Calculated properties

Formula	System	Theory	Remark	Result
H abstraction from CH3CH2I* to give CH2CH2I* and H* on Ru(0001) bearing 1.3 PhEt per nm²	1.59 nm² cell, PhEt: ethylbenzene	RPBE//rev-vdW-DF2	a reactant or product has no intact minimum; further bonds break past the saddle	activation energy from the adsorbed reactant 0.15 eV
the reaction Al(CH3CH(CH2)CH3)2(Me-amd)* → Al(CH3CH(CH2)CH3)(Me-amd)* + CH3CH(CH2)CH3* on Al-terminated NiAl(100)	Me-amd: N,N'-dimethylacetamidinate	RPBE//rev-vdW-DF2	the saddle is mainly another motion than the bond's breaking	activation energy from the adsorbed reactant 0.17 eV; energy of the activated complex relative to the reactant in the gas phase -0.53 eV
reaction MoCp(CO)2(NO)* → MoCp(CO)2* + NO* on Mo(321) precovered with 10.8 O per nm²	periodic surface cell of 1.67 square nanometres	r2SCAN+rVV10//rev-vdW-DF2	the same calculation in rev-vdW-DF2 missed its lab check on clean surfaces' barriers	activation energy from the adsorbed reactant 0.70 eV; energy of the activated complex relative to the reactant in the gas phase -2.94 eV
loss of one H from adsorbed AlH3(N(CH3)3) to adsorbed AlH2(N(CH3)3) plus adsorbed H on the Rh(111) surface precovered with 6.0 Cl per nm²	periodic surface cell of 1.01 square nanometres	RPBE//rev-vdW-DF2	an adsorbed state may be short-lived; it may split as it lands; the saddle has no imaginary mode on a rigid slab; the saddle is mainly another motion than the bond's breaking	activation energy from the adsorbed reactant 0.07 eV
reaction IrCp(CO)2* → IrCp(CO)* + CO* on Ir(111) precovered with 1.9 (Cp) per nm²	periodic surface cell of 1.61 square nanometres	RPBE//rev-vdW-DF2	an adsorbate's ring lies on the surface, and has nearly left its metal; the layer has a lower arrangement that the search missed; the top lies below the separated reactants or products	activation energy from the adsorbed reactant -0.50 eV
reaction HfHCpCl* → HfHCl* + (Cp)* on Hf/N-terminated HfN(100)	-	rev-vdW-DF2	this method missed its lab check; close to its periodic image, so may depend on the cell's size; a much lower path may exist; DFT didn't follow the whole path	activation energy from the adsorbed reactant 1.54 eV